| crystal | space group | case | theory | remark | result |
|---|---|---|---|---|---|
| amorphous InGaZnO4 | - | O atom (bonded to 2 In, 1 Ga and 1 Zn; 3.68 Å from the defect) at interstitial H (charge -1; as H on metal; nearest metals Zn at 1.7 Å, Zn at 1.7 Å, Zn at 2.6 Å, Zn at 2.8 Å and Zn at 3.3 Å) | HSE06 on r2SCAN geometries | such values missed their lab check; a learned potential made the glass; usually not the lowest form at this charge; includes a lasting rearrangement of the glass | oxygen-17 quadrupolar coupling C_Q -1.82 MHz |
| amorphous Al2O3 | - | reaction Al-O + HBr → Al-Br + H-O of one molecule with one Al-O bond, at one 1.74 Å bond picked as typical, with the attacked Al bonded to 4 O, and the leaving O to 3 Al at angles of 114° and 116° to the bond | transition-state theory on r2SCAN+rVV10 | not checked against measurements; a learned potential made the glass; other bonds change too; the search is unsure in glasses with a metal; the highest of 2 saddles; the attacked bond doesn't fully break; a higher saddle may lie on the way; the search may have missed a lower form; no tunnelling or back reaction | lg r at 400 °C (reaction frequency r per bond in s⁻¹, gas uptake equilibrated at 1 bar) -15.9; lg r at 900 °C (reaction frequency r per bond in s⁻¹, gas uptake equilibrated at 1 bar) -6.9 |
| CF2 on fluorinated m-HfO2(-111), surface F density 18.3 × 10¹⁴ cm⁻² | - | coverage 0.76 per nm², intact | RPA@PBEsol//r2SCAN+rVV10 | not checked against measurements; the surface is metastable, as it has a lower form | E_slab+ads − E_slab − E_ads,free -0.70 eV |
| tetragonal BaTiO3 | P4mm, #99 | Mg_Ti center, in the growth that favours it most, with chemical potentials relative to the elements of -4.85 eV for Mg and -8.88 eV for Ti | r2SCAN with HSE06 band edges | the perfect host is probably unstable at 0 K; not checked against measurements | defect formation energy at the valence band maximum (q = 0) 2.56 eV; defect formation energy at the valence band maximum (q = -2) 3.09 eV; formation energy with the Fermi level at midgap -0.22 eV |
| Au | Fm-3m, #225 | Va_Au-mediated Mn_Au diffusion, path: the lowest for long-range travel | DFT (r2SCAN) | a rival form or path lies close; the same calculation in PBEsol missed its lab check | pressure derivative of the migration barrier, dE_m/dP 3.3 Å^3; minimum ∂E_m/∂ε_biax over orientations, (111) plane, tensile strain positive -19 meV/%; rate of change of the diffusion barrier with equibiaxial tensile strain in the (111) plane, highest value over orientations -16 meV/%; minimum strain derivative of the migration barrier over orientations, uniaxial stress along [100] (tensile strain positive) -48 meV/%; maximum strain derivative of the migration barrier over orientations, uniaxial stress along [100] (tensile strain positive) 21 meV/% |
| a-GaZnO (Ga:Zn = 1:1) | - | O atom (bonded to 1 Ga and 2 Zn; 3.43 Å from the defect) at interstitial H (charge -1; as H on metal; nearest metals Ga at 1.6 Å, Ga at 2.2 Å, Ga at 3.0 Å, Zn at 3.1 Å and Zn at 3.3 Å) | DFT (r2SCAN) | such values missed their lab check; a learned potential made the glass; usually not the lowest form at this charge | oxygen-17 quadrupolar coupling C_Q 5.10 MHz; asymmetry parameter of the nuclear quadrupole interaction 0.34 |
| bare RuAl(110) surface | - | surface Ru atom (bonded to H, 6 Al and 4 Ru; level with the adsorbate-free surface's top heavy atom) beside reacted dicobalt hexacarbonyl tert-butylacetylene (split into C10H9Co2O4 (on Al and Ru), 2 × CO (on Ru) and H (on Ru)), coverage 1.00 per nm² | r2SCAN ΔSCF on r2SCAN+rVV10 geometries | its lab check passed, but had no case like this; other products may be lower | Ru 3d5/2 relative binding energy (substrate line set to zero) -0.10 eV; initial-state contribution to the Ru 3d5/2 core-level shift relative to the substrate peak -0.01 eV; Ru 3d5/2 final-state shift vs. the substrate line -0.09 eV |
| B31 NiSi | - | B_i center, in the lowest form on its migration path | RPBE | a rival form or path lies close; not checked against measurements | lowest eigenvalue of the elastic dipole tensor (positive for lattice expansion) 3.3 eV; intermediate principal elastic dipole component (sign convention: positive = expansive) 6.6 eV; P_1 (elastic dipole principal values ordered P_1 ≥ P_2 ≥ P_3, positive for dilatation of the crystal) 8.2 eV |
| Cl on O's site in amorphous In-Ga-Zn oxide (In:Ga:Zn = 1:3:6) | - | at an O site originally bonded to Zn at 1.93 Å, Zn at 1.98 Å, Zn at 2.00 Å, Zn at 2.11 Å | DD-PBE0 | a learned potential made the glass; not checked against measurements; one site in one model | transition level (+1/-1) below E_c -0.54 eV |
| Si(110), with one H on each top Si atom, after replacing 4.8 H per nm² by Cl | - | 1.25 nm² cell | r2SCAN+rVV10 | this method missed its lab check on level shifts | energy of the highest occupied electronic state in the slab's upper half, with the vacuum level at zero -5.62 eV; lowest unoccupied eigenvalue of the upper half of the slab, aligned to the vacuum level -4.41 eV |
| one Bi adatom on Stone-Wales-defective free-standing graphene | - | - | RPBE on r2SCAN+rVV10 geometries | the same calculation in r2SCAN+rVV10 missed its lab check | −ΔE_ads at the most stable site, relative to the free atom -0.23 eV; saddle-point energy for permeation relative to the free atom 8.51 eV; energy relative to an adatom on the pristine sheet at its deepest site 0.11 eV; energy at the through-sheet saddle point with respect to an adatom on the defect-free sheet 8.39 eV |
| gas-phase dissociative electron attachment e⁻ + MoCpF2 → MoF2⁻ + Cp | - | - | PBE0-D3(BJ)//ωB97X-D3(BJ) | not checked against measurements; a ground state's spin is unsure | E_th (thermochemical, 0 K) 2.15 eV |
| gas-phase ion-pair formation e⁻ + SnH2(tBu) → SnH2⁻ + tBu⁺ + e⁻ | - | - | PBE0-D3(BJ)//ωB97X-D3(BJ) | not checked against measurements | E_th (thermochemical, 0 K) 6.81 eV |
| hydroxylated monoclinic ZrO2(-111) with 4.5 bridging OH nm⁻² | - | reaction HfCp2Me2 → Hf(C5H5)2Me* + Me* (HfCp2Me2 = bis(cyclopentadienyl)dimethylhafnium), 1.33 nm² cell | rev-vdW-DF2//r2SCAN+rVV10 | r2SCAN+rVV10 missed its lab check on barriers; a lower path may exist | ΔE_TS (vs. separated reactants) -0.28 eV |
| vapor-phase conversion of NbF5 and AlH3 into NbHF4 and AlH2F by exchange of ligands | - | - | ωB97M-V//ωB97X-D3(BJ) | not checked against measurements | relative enthalpy ΔH of the singlet TS in step 2 of 2 at 298 K (separated reactants as zero) -87.3 kJ/mol |
| clean (0001) surface of ruthenium | - | reaction HfCp(NMe2)3 → C11H22HfN3* + H* (by C-H scission; HfCp(NMe2)3 = (cyclopentadienyl)tris(dimethylamido)hafnium) at a full inhibitor layer of butanethiol (bound by BuSH → C4H9S* + ½ H2; 5.7 per nm²), less one molecule per cell,, 1.57 nm² cell | r2SCAN+rVV10 | an unconfirmed saddle | Bader atomic charge of the Ru atom taking part in the reaction, at the transition state 0.05 e; Bader atomic charge of the C atom taking part in the reaction, at the transition state 0.55 e; Bader atomic charge of the H atom taking part in the reaction, at the transition state -0.20 e |
| Hf(NEtMe)4 adsorbed on amorphous Si3N4 with 4.3 NH2 and 4.3 NH per nm² | - | coverage 0.43 per nm², intact | r2SCAN+rVV10 | partly dissociated, with a bond stretched by over 18%; one small patch, and a learned potential made the glass; the surface is metastable, as it has a lower form; a bond of the surface opens | min. d(Hf–N), adsorbate Hf to surface N 2.35 Å; min. d(N–Si), adsorbate N to surface Si 1.85 Å; largest change in hafnium-nitrogen bond length on adsorption 0.463 Å; largest change in carbon-nitrogen bond length on adsorption 0.041 Å; largest change in carbon-hydrogen bond length on adsorption -0.012 Å |
| In2O3 in the amorphous phase | - | O atom (bonded to 4 In; 3.59 Å from the defect) at interstitial H (charge +1; as a hydroxyl; nearest metals In at 2.9 Å, In at 2.9 Å, In at 2.9 Å, In at 3.1 Å and In at 3.1 Å) | LAK on r2SCAN geometries | such values missed their lab check; a learned potential made the glass | oxygen-17 quadrupolar coupling C_Q 1.87 MHz |
| clean C54-TiSi2(001) | - | reaction Hf(NMe2)4 → C8H23HfN4* + H* (by C-H scission; Hf(NMe2)4 = tetrakis(dimethylamido)hafnium) at a full inhibitor layer of (dimethylamino)trimethylsilane (bound by SiMe3(NMe2) → SiC3H9* + C2H6N*; 1.3 per nm²), 1.57 nm² cell | rev-vdW-DF2//r2SCAN+rVV10 | not checked against measurements; the slab has a lower form | ΔE_TS (vs. separated reactants) 0.38 eV; surface reaction barrier starting from the adsorbed state 1.01 eV; TS energy on the inhibited surface relative to that on the uninhibited surface, each at its best site 2.63 eV; E(adsorbed products) − E(separated reactants) -0.01 eV |
| gas-phase oxidative addition Ir(hfac)(CO)2 + H2 → IrH2(hfac)(CO)2 | - | hfac: hexafluoroacetylacetonate | transition-state theory with Eckart tunneling on PBE0-D3(BJ)//ωB97X-D3(BJ) | the same calculation in ωB97M-V missed its lab check on rates; may be far slower at low pressure | base-10 logarithm of the limiting high-pressure rate constant k_∞ in cm³ molecule⁻¹ s⁻¹ at 100 °C -24.2; base-10 logarithm of the limiting high-pressure rate constant k_∞ in cm³ molecule⁻¹ s⁻¹ at 200 °C -21.5; base-10 logarithm of the limiting high-pressure rate constant k_∞ in cm³ molecule⁻¹ s⁻¹ at 300 °C -19.8; base-10 logarithm of the limiting high-pressure rate constant k_∞ in cm³ molecule⁻¹ s⁻¹ at 400 °C -18.5 |
| surface reaction CHNH2_ads → CNH2_ads + H_ads on HfN(100), Hf/N termination | - | - | r2SCAN+rVV10//rev-vdW-DF2 | not checked against measurements; the program warned about an electronic state | ΔE_rxn (species adsorbed separately) 0.35 eV |
| gaseous TiS | - | name: titanium monosulfide | ωB97M-V//ωB97X-D3(BJ) | not checked against measurements | vertical ionization energy 7.05 eV; adiabatic ionization potential 7.02 eV; vertical EA 1.42 eV |
| gas-phase ion-pair formation e⁻ + Ge(OH)(dmamp) → Ge(OH)⁻ + dmamp⁺ (rearranged) + e⁻ | - | dmamp: 1-dimethylamino-2-methyl-2-propoxo | PBE0-D3(BJ)//ωB97X-D3(BJ) | not checked against measurements | E_th (thermochemical, 0 K) 8.45 eV |
| adsorbed N atom on Cl-precovered Rh(111), Cl precoverage 7.0 × 10¹⁴ cm⁻² | - | 1.01 nm² cell | r2SCAN+rVV10//rev-vdW-DF2 | the same calculation in rev-vdW-DF2 missed its lab check on clean surfaces; the slab's lower magnetic state isn't used | E_f (vs. NH3(g), H2(g)) 1.43 eV; ΔE_ads relative to the clean surface (positive = weaker adsorption) 1.09 eV |
| TaH3 adsorbate on an ε-TaN(10-11) slab with N termination | - | - | optB88-vdW//rev-vdW-DF2 | the same calculation in rev-vdW-DF2 missed its lab check | ΔE_form with Ta(s) and H2(g) as reference states -1.23 eV |
| diffusion of the Al vacancy along the coincidence interface of Al3Sc(111) with N-terminated TiN(111) | - | matched at 1:4 surface cells, rotated by 0°, TiN strained by -3.4% and -3.4% | RPBE | the same calculation in r2SCAN missed its lab check; an idealized interface | energy of the defect at the boundary minus that of the same defect in bulk Al3Sc -0.47 eV |
| α-cristobalite SiO2(101) with 4.9 single silanols per nm² | - | surface O atom (bonded to H and Si, and to Mo of the adsorbate; level with the adsorbate-free surface's top heavy atom) beside the adsorbed product of the step O-MoCl2(OH)2* + H2O → O-MoCl(OH)3* + HCl (earlier: MoCl5 binds at O-H and loses Cl as HCl, then H2O replaces the grafted group's Cl with OH, releasing HCl (twice)), coverage 0.61 per nm² | r2SCAN ΔSCF on r2SCAN+rVV10 geometries | its lab check passed, but had no case like this; the product may have lower forms | O 1s XPS peak position on a binding-energy scale zeroed at the adsorbate-free surface's vacuum level and calibrated with one measured line 539.01 eV; O 1s relative binding energy (substrate line set to zero) 1.03 eV; initial-state contribution to the O 1s core-level shift relative to the substrate peak 0.81 eV; O 1s final-state shift vs. the substrate line 0.22 eV |
| Mg–K pair (neutral atoms, isolated) | - | lowest electronic state found, relative to the separate atoms | scalar-relativistic PBE0 | not checked against measurements | E_int at R = 0.9 Å 101.1 eV; E_int at R = 1 Å 72.74 eV; E_int at R = 1.1 Å 51.49 eV; E_int at R = 1.2 Å 36.09 eV; E_int at R = 1.3 Å 25.35 eV; E_int at R = 1.4 Å 18.04 eV |
| amorphous In-Ga-Zn oxide (In:Ga:Zn = 10:1:1) | - | In atom (bonded to 6 O at 2.08 to 2.63 Å), defect-free, quenched sample 2 | DFT (r2SCAN) | such values missed their lab check, which had only other elements; a learned potential made the glass | C_Q(¹¹⁵In) -202 MHz; asymmetry parameter of the nuclear quadrupole interaction 0.57 |
| H-Ge(111) surface with each top Ge atom singly terminated | - | etch step (*Ge)3GeH + H2O(g) + NH3(g) → (*Ge)3Ge(OH) + H2(g) + NH3(g) (H2O replacing H, with NH3 as the proton's relay), 1.25 nm² cell | HSE06-D3(BJ)//r2SCAN+rVV10 | not checked against measurements | co-adsorption energy of the two reactant molecules (negative if bound) -0.55 eV; ΔE (separated reactants → separated products) 0.11 eV; energy of reaction from infinitely separated reactants to surface-bound products prior to desorption -0.20 eV; energy to remove the two co-adsorbed product molecules to the gas phase 0.31 eV |
| thermal ALD of NbSi2 on Si-terminated NbSi2(10-12) using NbBr5, SiCl4 and H2 in sequence | - | doses: 10 Pa for 2 s then 100 Pa for 10 s then 100 Pa for 10 s, with 5 s purges | a mean-field microkinetic model on optB88-vdW//rev-vdW-DF2 (worse than guessing on published processes) | this model missed its lab check; some by-products' volatility is assumed; saturation is unsure, as dense layers rebuild the surface; etching; that may be false, as this functional puts deposition too far uphill; the amount may depend on the film's assumed reach | net growth per cycle (GPC) of Nb at 200 °C -2.7 atoms/nm²; net growth per cycle (GPC) of Si at 200 °C -5.5 atoms/nm²; net growth per cycle (GPC) of Nb at 300 °C -5.0 atoms/nm²; net growth per cycle (GPC) of Si at 300 °C -10 atoms/nm²; net growth per cycle (GPC) of Nb at 400 °C -5.0 atoms/nm²; net growth per cycle (GPC) of Si at 400 °C -10 atoms/nm² |
| the reaction SiH2F2* → SiH2F* + F* on Co/Si-terminated CoSi(100) | - | - | harmonic transition-state theory on r2SCAN+rVV10//rev-vdW-DF2 | the same calculation in rev-vdW-DF2 missed its lab check on barriers; it probably has a faster way to split; the slab's lower magnetic state isn't used | log10 of the forward rate coefficient in s⁻¹ at 200 °C 7.7; log10 of the forward rate coefficient in s⁻¹ at 300 °C 8.5; log10 of the forward rate coefficient in s⁻¹ at 400 °C 9.0; base-10 logarithm of the per-site reverse rate constant in s⁻¹ at 300 °C and unit coverages 9.0; log10 of the reactive uptake coefficient per gas-surface collision at T = 300 °C 0.0 |